Simulation summary

In3GaN4 (R-3m), at 7.5 GPa by optB88-vdW => computed band gap 0.65 eV
potassium thallium oxide (KTlO) (C2/m), [100] axis strained by +1.6%, remaining dimensions unchanged by GW (G0W0 from HSE06) => computed band gap 2.39 eV
C6H2B2Cl2Te4 (P-1), at 2 GPa by HSE06+D3 => computed band gap 2.37 eV
LuSeO₃F (P-1), -0.5% biaxial strain parallel to (001) by r²SCAN => computed band gap 4.62 eV
lithium nitride (LiN₃) (R-3m) by HSE => computed band gap 4.89 eV
NdZnAl intermetallic (P-62m) by BEEF-vdW => computed band gap 0.00 eV
La₂YBiO₄Te₂ (Amm2) by Hartree-Fock => computed band gap 7.06 eV
InGa₄P₂As₃ (Imm2), -1.5% biaxial strain parallel to (001) by r2SCAN+rVV10 => computed band gap 1.04 eV
titanium telluride (Ti₃Te) (Pm-3n) by PBEsol+DMFT => computed band gap 0.00 eV
Fe₃Cu intermetallic (P4/mmm), lattice parameters set to Fe₃Ir values by WC => computed band gap 0.00 eV
C₆H₄N₂O (P2₁/c), at 0.5 gigapascals by B1WC => computed band gap 3.56 eV
Rb₆O₂ClBr (Cmmm) by CAM-B3LYP => computed band gap 4.66 eV
Pt₃AuSn₈ intermetallic (R-3), at 3 gigapascals by r²SCAN => computed band gap 0.00 eV
RbLiSiF₆ (P312) by r2SCANh => computed band gap 9.01 eV
platinum nickel germanide (Pt₇NiGe₄) (C2/m) by GGA-PBEsol => computed band gap 0.00 eV
BiVCl6 (R-3), +2% uniaxial strain along [0001], other dimensions held by HSEsol => computed band gap 2.41 eV